Computed values

Task: estimate the r2SCAN meta-GGA result for the neutral Hᵢ defect in monoclinic Zr₃Ru₂Si₄ (space group C2/m) (cell size N_atoms = 27).
Answer: near-Fermi-level density of states (DOS, window half-width ≈ 0.4 eV) 0.470 states/eV per atom

Q: What does DFT (PBEsol) give for a slab model of the (101̄0) surface of TiCu₂ (~7 Å thick, outermost Cu replaced by Ir)?
A: The vacuum work function is 5.17 eV.

Q: What does MACE-MPA-0 (machine-learned potential) give for a (110) slab of rock-salt gallium(II) telluride (8.2 Å thick)?
A: The γ_surf is 0.20 J m⁻².

Q: What does DFT (PBEsol) give for Ni2As (space group Fm-3m)?
A: The ΔHf is -0.23 eV atom⁻¹.

Task: estimate the rev-vdW-DF2 result for WO2F2 (space group Cc).
Answer: cell volume per atom 12.9 A^3/atom

Q: What does DFT (PBEsol) give for F substituting for N (site 1 of 2) in Ta2N (space group P-31m) (1 in 9)?
A: The substitution energy E_sub is 3.43 eV.

Task: estimate the HSE06 hybrid DFT result for a (110) slab of cubic MgPtAgGa (space group F4̄3m) (4.5 Å thick).
Answer: calculated electronic band gap 0.00 eV

Q: What does r2SCAN+D3(BJ) give for a two-dimensional (2D) nanosheet of monoclinic AgCuS₆ (space group C2/m) (number of layers: 1) (remark: doubtful: the cell's symmetry or starting geometry may have kept it from a lower structure)?
A: The cleaving energy is 0.37 J m⁻².

Task: estimate the DFT (PBEsol) result for CaIrCoSi2 (space group I-4m2).
Answer: second-order elastic constant C33 219.5 GPa, second-order elastic constant C44 86.75 GPa, Poisson's ratio (Hill) 0.237, longitudinal sound velocity vl (polycrystalline) 5.878 km s⁻¹, S-wave velocity of the polycrystalline material 3.449 km s⁻¹ and θD from the mean sound velocity 456.0 K

Q: What does PBEsol+DMFT give for D022 VPt3 (space group I4/mmm)?
A: The largest paramagnetic-state d-shell local moment at long times is 0.647 Bohr magnetons and the maximum equal-time d-shell moment is 1.969 Bohr magnetons.

Q: What does r2SCAN+SOC give for the (110) surface of Ba3Au2Ge4 (space group C2/m) (8.3 Å film) (remark: doubtful: it includes the strain energy of another functional's geometry)?
A: The γ_surf is 0.67 J m⁻².

Q: What does DFT (PBEsol) give for tetragonal Ba₂MgS₂I₂ (space group I4/mmm)?
A: The calculated electronic band gap is 2.29 eV.

Q: What does HSE06 hybrid DFT give for monoclinic La₈AuZn₂ (space group C2/m) (remark: doubtful: it includes the strain energy of another functional's geometry)?
A: The ΔHf is -0.26 eV atom⁻¹.

Q: What does HSE06 hybrid DFT give for a (100) slab of orthorhombic Cu₂GeS₂Te (space group Imm2) (3.9 Å thick) (remark: doubtful: it includes the strain energy of another functional's geometry)?
A: The γ_surf is 0.25 J m⁻².

Task: estimate the r2SCAN meta-GGA result for a (101̄0) slab of trigonal Ta₂W (space group P3̄m1) (7.9 Å thick).
Answer: average nearest-neighbor distance ⟨dNN⟩ 2.685 Å, slab thickness d between the centres of the outermost atoms 6.339 Å and shortest interatomic distance d_min 2.639 Å

Q: What does OFR2 give for BaY2O2 (space group I4/mmm) (remark: doubtful: it includes the strain energy of another functional's geometry)?
A: The ΔHf is -2.40 eV atom⁻¹.

Task: estimate the DFT-LDA result for triclinic In₂GaAlN₂P₂ (space group P1).
Answer: near-Fermi-level density of states (DOS, window half-width ≈ 0.4 eV) 0.060 states/eV per atom

Task: estimate the DFT (PBEsol) result for the neutral Fe(Sb) defect (next to 2 Co and 1 Fe) in monoclinic FeCoSb₄ (space group P2/m) (24-atom supercell, referenced to the pure elements).
Answer: E_form 2.76 eV

Task: estimate the optB88-vdW result for the (101) surface of Rh4PtGa5 (space group P4/mmm) (8.6 Å film).
Answer: calculated electronic band gap 0.00 eV

Task: estimate the AM05 result for tetragonal Ta₂Ru₃Co₃ (space group P4mm).
Answer: near-Fermi-level density of states (DOS, window half-width ≈ 0.4 eV) 1.148 states/eV per atom

Q: What does r2SCAN meta-GGA give for a neutral Se-on-S antisite (site 3 of 4) in Zr2TiS4Se2 (space group Cm) (36-atom cell, from the pure elements) (remark: doubtful: it includes the strain energy of another functional's geometry)?
A: The E_form is 0.41 eV.

Task: estimate the HSE06 hybrid DFT result for a (110) slab of cubic tantalum monoxide (space group Pm3̄m) (12.8 Å thick).
Answer: near-Fermi-level density of states (DOS, window half-width ≈ 0.2 eV) 0.306 states/eV per atom

Task: estimate the PET-OMat-S (machine-learned potential) result for a neutral S-on-Se antisite (site 2 of 2) in W3ReS4Se4 (space group Pmm2) (24-atom cell, from the pure elements) (remark: doubtful: it includes the strain energy of another functional's geometry).
Answer: E_form -0.51 eV

Task: estimate the TM result for the (110) surface of Fr2TlRhF6 (space group Fm-3m) (13.1 Å film) (remark: doubtful: it includes the strain energy of another functional's geometry).
Answer: γ_surf 0.33 J m⁻²